DFT results

4H-SiC (P63mc), Sc on Si's site next to interstitial C, 4H polytype, charge -1, Cs symmetry, local vibrational mode: the 2nd highest of 3, mainly a stretch of Si-C | DFT-r2SCAN (remark: may lie within the host's longitudinal optical band) | KE(defect C)/KE(mode): 0.39 | fraction of the mode's kinetic energy on one C atom 1.35 Å from the defect C atom: 0.23 | fractional contribution to the mode kinetic energy from a Si neighbour 1.72 Å away from the C of the defect: 0.17 | squared amplitude of the normalized mass-weighted eigenvector on a C atom close to the defect: 0.04 | angle between the c axis and the displacement of the defect C atom: 23 degrees
m-HfO<sub>2</sub>, B dopant on a Hf site, charge -1, C1 symmetry, local vibrational mode: the highest of 3 | DFT-r2SCAN | KE(defect B)/KE(mode): 0.74 | fraction of the mode's kinetic energy on one O atom 1.36 Å from the defect B atom: 0.18 | fraction of the mode's kinetic energy on one O atom 1.38 Å from the defect B atom: 0.06
wurtzite GaN, F dopant on a N site complexed with a B dopant on a Ga site, charge +2, Cs symmetry, local vibrational mode: the 8th highest of 9, in a phonon gap | DFT-r2SCAN | fraction of the mode's kinetic energy on one N atom 1.52 Å from the defect B atom: 0.25 | kinetic energy distribution (KED) fraction for the more strongly contributing of 2 N atoms located 1.53 Å from the defect B: 0.25 | KE(defect B)/KE(mode): 0.19 | fraction of the mode's kinetic energy on an N atom 1.53 Å from the defect's B (smaller fraction of 2 such atoms): 0.12
alpha-Al<sub>2</sub>O<sub>3</sub>, native O interstitial complexed with a Hf dopant on an Al site, charge +1, C1 symmetry, local vibrational mode: the 2nd highest of 2, mainly a stretch of Al-O | DFT-r2SCAN (remark: may lie within the host's longitudinal optical band) | fraction of the mode's kinetic energy on one Al atom 1.73 Å from the defect O atom: 0.26 | KE(defect O)/KE(mode): 0.21 | squared amplitude of the normalized mass-weighted eigenvector on an O atom close to the defect: 0.11 | fractional contribution to the kinetic energy of the mode from one oxygen atom located 1.42 Å from the defect oxygen: 0.06 | angle between the c axis and the displacement of the defect O atom: 31 degrees
alpha-quartz SiO<sub>2</sub>, C dopant on a Si site, charge 0, C2 symmetry, local vibrational mode: the 6th highest of 6, in a phonon gap | DFT-r2SCAN (remark: may lie within the host's longitudinal optical band) | kinetic energy distribution (KED) fraction for the more strongly contributing of 2 O atoms located 1.40 Å from the defect C: 0.17 | fraction of the mode's kinetic energy on an O atom 1.40 Å from the defect's C (smaller fraction of 2 such atoms): 0.17 | KE(defect C)/KE(mode): 0.13 | largest single-atom fractional contribution to the kinetic energy of the mode among 4 nearby silicon atoms: 0.11 | fraction of the mode's kinetic energy on a nearby Si atom (2nd largest contribution among 4 such atoms): 0.11 | kinetic energy distribution (KED) fraction for the more strongly contributing of 2 O atoms located 1.38 Å from the defect C: 0.08
diamond cubic Si (Fd-3m), interstitial C next to interstitial H, charge -1, C1 symmetry, local vibrational mode: the 6th highest of 6 | DFT-r2SCAN | fractional contribution to the mode kinetic energy from a Si neighbour 1.89 Å away from the C of the defect: 0.23 | KE(defect C)/KE(mode): 0.18 | higher of the kinetic energy distribution (KED) fractions for the 2 silicon atoms 1.88 Å from the defect's carbon: 0.15 | mode KE fraction on one Si at 1.88 Å from defect C (lower of 2 values): 0.14 | mode kinetic energy fraction on the larger contributor of 2 nearby Si atoms: 0.08 | normalised kinetic energy distribution (KED) weight of the Si atom contributing less to the mode out of 2 nearby: 0.07
β-Si<sub>3</sub>N<sub>4</sub>, H interstitial complexed with a Ti dopant on a Si site, charge -2, Cs symmetry, local vibrational mode: the 5th highest of 7, mostly of atoms other than the defect's H | DFT-r2SCAN | kinetic energy distribution (KED) fraction for the more strongly contributing of 2 N atoms located 2.14 Å from the defect H: 0.35 | fraction of the mode's kinetic energy on an N atom 2.14 Å from the defect's H (smaller fraction of 2 such atoms): 0.33 | mode kinetic energy fraction on the larger contributor of 2 nearby Si atoms: 0.06 | normalised kinetic energy distribution (KED) weight of the Si atom contributing less to the mode out of 2 nearby: 0.05 | KE(defect H)/KE(mode): 0.05 | fractional contribution to the mode kinetic energy from a Si neighbour 1.75 Å away from the H of the defect: 0.04